At the harmonic transition-state theory on RPBE//rev-vdW-DF2 level, the reaction HI* → H* + I* on Ir(111) precovered with 1.9 (Cp) per nm² (1.61 nm² cell) (remark: the layer rearranges into a lower form than its reference; the layer has a lower arrangement that the search missed; counts from the reactant's rearranged layer; the top may be too high, as its layer is in a higher form than the reactant's; the saddle is mainly another motion than the bond's breaking) shows a log10 of the forward rate constant in s⁻¹ at 200 °C of 9.2, a log10 of the forward rate constant in s⁻¹ at 300 °C of 9.7 and a log10 of the forward rate constant in s⁻¹ at 400 °C of 10.1.
At the harmonic transition-state theory on RPBE//rev-vdW-DF2 level, splitting of Co(PF$_{3}$)$_{4}$* into Co(PF$_{3}$)$_{3}$* + PF$_{3}$* on the mixed cobalt/silicon-terminated CoSi$_{2}$(110) surface shows a log10 of the forward rate constant in s⁻¹ at 200 °C of 1.2, a log10 of the forward rate constant in s⁻¹ at 300 °C of 2.9, a log10 of the forward rate constant in s⁻¹ at 400 °C of 4.1 and a log10 k$_{b}$ (s⁻¹ per site, unit coverages) at 300 °C of -18.7.
According to harmonic transition-state theory on RPBE//rev-vdW-DF2, the reaction RhO(MeCp)* → RhO* + (MeCp)* on Rh(100) (remark: a bond is so stretched that an adsorbate may be little more than its pieces) has a log10 of the forward rate constant in s⁻¹ at 200 °C of 5.0, a log10 of the forward rate constant in s⁻¹ at 300 °C of 6.3 and a log10 of the forward rate constant in s⁻¹ at 400 °C of 7.2.
According to harmonic transition-state theory on RPBE//rev-vdW-DF2, the reaction CHCNH2* → CHCNH* + H* on Al/Cu-terminated η2-CuAl(001) (axes b < c < a) has a log10 of the forward rate constant in s⁻¹ at 200 °C of -3.2, a log10 of the forward rate constant in s⁻¹ at 300 °C of -0.4, a log10 of the forward rate constant in s⁻¹ at 400 °C of 1.6, a log10 k$_{b}$ (s⁻¹ per site, unit coverages) at 300 °C of -0.8 and a log10 of the fraction of gas-phase collisions with the surface that lead to reaction at 300 °C of -2.0.
According to harmonic transition-state theory on rev-vdW-DF2, the reaction Co(tmeda)Cl2* → Co(tmeda)Cl* + Cl* on Co/Si-terminated CoSi(100) precovered with 3.8 I per nm² (1.56 nm² cell, tmeda: tetramethylethylenediamine) (remark: this method missed its lab check on clean surfaces' barriers; the search may have missed a lower arrangement of the layer; may be too fast, as any rise to the separated fragments isn't counted) has a log10 of the forward rate constant in s⁻¹ at 200 °C of 8.1, a log10 of the forward rate constant in s⁻¹ at 300 °C of 8.8 and a log10 of the forward rate constant in s⁻¹ at 400 °C of 9.3.
At the harmonic transition-state theory on r2SCAN+rVV10//rev-vdW-DF2 level, the reaction Hf(NH)Br3* → Hf(NH)Br2* + Br* on Hf/N-terminated HfN(100) (remark: the same calculation in rev-vdW-DF2 missed its lab check on barriers) shows a log10 of the forward rate constant in s⁻¹ at 200 °C of 4.8, a log10 of the forward rate constant in s⁻¹ at 300 °C of 6.2, a log10 of the forward rate constant in s⁻¹ at 400 °C of 7.2 and a log10 k$_{b}$ (s⁻¹ per site, unit coverages) at 300 °C of 10.8.
At the harmonic transition-state theory on r2SCAN+rVV10//rev-vdW-DF2 level, N(CH$_{3}$)$_{3}$ release from AlH$_{3}$(N(CH$_{3}$)$_{3}$)* on Ru(0001) precovered with 5.9 Cl per nm², leaving AlH$_{3}$* and N(CH$_{3}$)$_{3}$* (1.02 nm² cell) (remark: the same calculation in rev-vdW-DF2 missed its lab check on clean surfaces' barriers; the barrier may be too high, as the path starts above the reactants' lowest state; may be too fast, as any rise to the separated fragments isn't counted) shows a log10 of the forward rate constant in s⁻¹ at 200 °C of -6.3, a log10 of the forward rate constant in s⁻¹ at 300 °C of -2.9, a log10 of the forward rate constant in s⁻¹ at 400 °C of -0.4 and a log10 of the reactive sticking coefficient at 300 °C, neglecting site blocking by the layer of 0.0.
At the harmonic transition-state theory on r2SCAN+rVV10//rev-vdW-DF2 level, the reaction AlH(CH3)2* → Al(CH3)2* + H* on Al-terminated RuAl(100) precovered with 11.2 CO per nm² (1.07 nm² cell) (remark: the same calculation in rev-vdW-DF2 missed its lab check on clean surfaces' barriers; an adsorbed state may be short-lived; the surface itself rearranges; the layer rearranges into a higher form than its reference, and a lower one may exist) shows a log10 of the forward rate constant in s⁻¹ at 200 °C of -0.7, a log10 of the forward rate constant in s⁻¹ at 300 °C of 1.1 and a log10 of the forward rate constant in s⁻¹ at 400 °C of 2.4.
At the harmonic transition-state theory on r2SCAN+rVV10//rev-vdW-DF2 level, the reaction HCOOH* → CHOH* + O* on Mo(110) precovered with 4.5 N(CH3)2 per nm² (1.12 nm² cell) (remark: the same calculation in rev-vdW-DF2 missed its lab check on clean surfaces' barriers; the layer rearranges into a higher form than its reference, and a lower one may exist) shows a log10 of the forward rate constant in s⁻¹ at 200 °C of 9.6, a log10 of the forward rate constant in s⁻¹ at 300 °C of 10.2, a log10 of the forward rate constant in s⁻¹ at 400 °C of 10.6 and a log10 k$_{b}$ (s⁻¹ per site, unit coverages) at 300 °C of -4.4.
According to harmonic transition-state theory on rev-vdW-DF2, the surface reaction CH$_{2}$NH* → CH$_{2}$N* + H* on aluminum-terminated D023-ZrAl$_{3}$(110) (remark: this method missed its lab check on barriers) has a log10 of the forward rate constant in s⁻¹ at 200 °C of 3.6, a log10 of the forward rate constant in s⁻¹ at 300 °C of 5.3, a log10 of the forward rate constant in s⁻¹ at 400 °C of 6.5, a log10 k$_{b}$ (s⁻¹ per site, unit coverages) at 300 °C of -0.4 and a log10 of the fraction of gas-phase collisions with the surface that lead to reaction at 300 °C of 0.0.
According to harmonic transition-state theory on rev-vdW-DF2, the dissociation of adsorbed Ru(CO)$_{4}$ into adsorbed Ru(CO)$_{3}$ and CO on the Ru/Si-terminated (110) surface of CsCl-structured RuSi bearing 14.4 Si atoms per nm² (0.97 nm² cell) (remark: this method missed its lab check on clean surfaces' barriers; an adsorbed state may be short-lived; may be too fast, as any rise to the separated fragments isn't counted) has a log10 of the forward rate constant in s⁻¹ at 200 °C of 8.4, a log10 of the forward rate constant in s⁻¹ at 300 °C of 9.0 and a log10 of the forward rate constant in s⁻¹ at 400 °C of 9.5.
At the harmonic transition-state theory on optB88-vdW//rev-vdW-DF2 level, cleavage of TaF$_{5}$* into TaF$_{4}$* + F* on an Al$_{3}$Ta(110) slab terminated by Al and pre-covered by 2.9 C$_{2}$H$_{5}$ per nm² (1.4 nm² cell) (remark: the same calculation in rev-vdW-DF2 missed its lab check on clean surfaces' barriers) shows a log10 of the forward rate constant in s⁻¹ at 200 °C of 12.1, a log10 of the forward rate constant in s⁻¹ at 300 °C of 12.2, a log10 of the forward rate constant in s⁻¹ at 400 °C of 12.3, a log10 k$_{b}$ (s⁻¹ per site, unit coverages) at 300 °C of 10.5 and a log10 of the reactive sticking coefficient at 300 °C, neglecting site blocking by the layer of 0.0.
At the harmonic transition-state theory on r2SCAN+rVV10//rev-vdW-DF2 level, the reaction H2O2* → OOH* + H* on Co(0001) (remark: the same calculation in rev-vdW-DF2 missed its lab check on barriers; only an estimate, as no saddle converged; a reactant or product has no intact minimum; further bonds break past the saddle) shows a log10 of the forward rate constant in s⁻¹ at 200 °C of 6.0, a log10 of the forward rate constant in s⁻¹ at 300 °C of 7.3, a log10 of the forward rate constant in s⁻¹ at 400 °C of 8.1 and a log10 of the fraction of gas-phase collisions with the surface that lead to reaction at 300 °C of -2.4.
At the harmonic transition-state theory on RPBE//rev-vdW-DF2 level, acac release from surface-bound AlH$_{2}$(acac) on Al-terminated Ni$_{2}$Al$_{3}$(10$\bar{1}$1), with both fragments remaining adsorbed (acac: acetylacetonate) (remark: a bond is so stretched that an adsorbate may be little more than its pieces; the saddle has no imaginary mode on a rigid slab; the barrier may be far too high, as the path may not begin at the reactant's lowest pose) shows a log10 of the forward rate constant in s⁻¹ at 200 °C of 3.4, a log10 of the forward rate constant in s⁻¹ at 300 °C of 5.1 and a log10 of the forward rate constant in s⁻¹ at 400 °C of 6.3.
At the harmonic transition-state theory on rev-vdW-DF2 level, SiHCH$_{3}$(ads) → CH$_{3}$(ads) + SiH(ads) on Mo$_{5}$Si$_{3}$(110) with Si termination (remark: this method missed its lab check on barriers) shows a log10 of the forward rate constant in s⁻¹ at 200 °C of -3.7, a log10 of the forward rate constant in s⁻¹ at 300 °C of -0.9, a log10 of the forward rate constant in s⁻¹ at 400 °C of 1.0 and a log10 k$_{b}$ (s⁻¹ per site, unit coverages) at 300 °C of 1.4.
According to harmonic transition-state theory on rev-vdW-DF2, the reaction CH3CHCHNCH3* → CH3CCHNCH3* + H* on Al/Cu-terminated θ-CuAl2(101) (remark: this method missed its lab check on barriers) has a log10 of the forward rate constant in s⁻¹ at 200 °C of 4.3, a log10 of the forward rate constant in s⁻¹ at 300 °C of 5.8 and a log10 of the forward rate constant in s⁻¹ at 400 °C of 6.8.
According to harmonic transition-state theory on RPBE//rev-vdW-DF2, the reaction Si2Cl6* → SiCl2SiCl3* + Cl* on Si-terminated TaSi2(10-12) precovered with 15.7 F per nm² (1.53 nm² cell) (remark: the surface itself rearranges; the layer rearranges into a lower form than its reference; the layer has a lower arrangement that the search missed; the barrier may be far too high, as the path may not begin at the reactant's lowest pose; counts from the reactant's rearranged layer; the top may be too high, as its layer is in a higher form than the reactant's; the search may have missed a lower arrangement of the layer; may include a further rebuilding of the surface; no saddle was found on the path; may be too fast, as any rise to the separated fragments isn't counted; the reactant is unbound in this method, so this means little) has a log10 of the forward rate constant in s⁻¹ at 200 °C of -15.0, a log10 of the forward rate constant in s⁻¹ at 300 °C of -9.9 and a log10 of the forward rate constant in s⁻¹ at 400 °C of -6.4.
At the harmonic transition-state theory on r2SCAN+rVV10//rev-vdW-DF2 level, NiCl$_{2}$(a) + H(a) → NiCl(a) + HCl(a) on NiAl(100) (Al-terminated) (remark: the same calculation in rev-vdW-DF2 missed its lab check on barriers; freeing the products takes more than this barrier; only an estimate, as no saddle converged; a reactant or product has no intact minimum) shows a log10 of the forward rate coefficient in s⁻¹ per surface site at 200 °C, for unit coverages of the reactants of -11.2, a log10 of the forward rate coefficient in s⁻¹ per surface site at 300 °C, for unit coverages of the reactants of -6.8 and a log10 of the forward rate coefficient in s⁻¹ per surface site at 400 °C, for unit coverages of the reactants of -3.7.
According to harmonic transition-state theory on optB88-vdW//rev-vdW-DF2, the reaction AlH(CH3)2* → AlH(CH3)* + CH3* on Al-terminated γ-TiAl(110) precovered with 7.3 I per nm² (1.37 nm² cell) (remark: the same calculation in rev-vdW-DF2 missed its lab check on clean surfaces' barriers; the surface itself rearranges; the layer rearranges into a lower form than its reference; an adsorbed state may be short-lived; the layer has a lower arrangement that the search missed; the barrier may be too high, as the path starts above the reactants' lowest state; counts from the reactant's rearranged layer; the top may be too high, as its layer is in a higher form than the reactant's; the search may have missed a lower arrangement of the layer; may include a further rebuilding of the surface; no saddle was found on the path) has a log10 of the forward rate constant in s⁻¹ at 200 °C of -2.4, a log10 of the forward rate constant in s⁻¹ at 300 °C of 0.4 and a log10 of the forward rate constant in s⁻¹ at 400 °C of 2.4.
At the harmonic transition-state theory on rev-vdW-DF2 level, the dissociation of adsorbed Nb(CH$_{3}$)$_{3}$Cl$_{2}$ into adsorbed Nb(CH$_{3}$)$_{2}$Cl$_{2}$ and CH$_{3}$ on the Si-terminated NbSi$_{2}$(10$\bar{1}$2) surface precovered with 13.7 silicon atoms per nm² (1.53 nm² cell) (remark: this method missed its lab check on clean surfaces' barriers; an adsorbed state may be short-lived; a ligand has nearly left the adsorbed molecule; the layer has a lower arrangement that the search missed; the barrier may be too high, as the path starts above the reactants' lowest state; may be too fast, as any rise to the separated fragments isn't counted) shows a log10 of the forward rate constant in s⁻¹ at 200 °C of 4.2, a log10 of the forward rate constant in s⁻¹ at 300 °C of 5.5 and a log10 of the forward rate constant in s⁻¹ at 400 °C of 6.4.
According to harmonic transition-state theory on optB88-vdW//rev-vdW-DF2, the reaction Ti(C6H6)2* → Ti(cyclo[CCHCHCHCHCH])(C6H6)* + H* on Si-terminated C54-TiSi2(111) precovered with 1.7 C6H6 per nm² (1.82 nm² cell) (remark: the same calculation in rev-vdW-DF2 missed its lab check on clean surfaces' barriers; the barrier may be too low, as DFT didn't follow the whole path; may be too fast, as any rise to the separated fragments isn't counted) has a log10 of the forward rate constant in s⁻¹ at 200 °C of 6.2, a log10 of the forward rate constant in s⁻¹ at 300 °C of 7.2 and a log10 of the forward rate constant in s⁻¹ at 400 °C of 8.0.
According to harmonic transition-state theory on rev-vdW-DF2, the reaction SiH2SiH2* → 2 SiH2* on Ni-terminated δ-Ni2Si(100) (axes b < a < c) precovered with 2.9 PF3 per nm² (1.05 nm² cell) (remark: this method missed its lab check on clean surfaces' barriers; the layer rearranges into a higher form than its reference, and a lower one may exist; an earlier saddle may be higher) has a log10 of the forward rate constant in s⁻¹ at 200 °C of 2.9, a log10 of the forward rate constant in s⁻¹ at 300 °C of 4.7, a log10 of the forward rate constant in s⁻¹ at 400 °C of 6.0 and a log10 k$_{b}$ (s⁻¹ per site, unit coverages) at 300 °C of 5.8.
At the harmonic transition-state theory on r2SCAN+rVV10//rev-vdW-DF2 level, the reaction Al(CH3)3Cl* → Al(CH3)2Cl* + CH3* on W(110) (remark: the same calculation in rev-vdW-DF2 missed its lab check on barriers; a bond is so stretched that an adsorbate may be little more than its pieces) shows a log10 of the forward rate constant in s⁻¹ at 200 °C of 12.5, a log10 of the forward rate constant in s⁻¹ at 300 °C of 12.5 and a log10 of the forward rate constant in s⁻¹ at 400 °C of 12.5.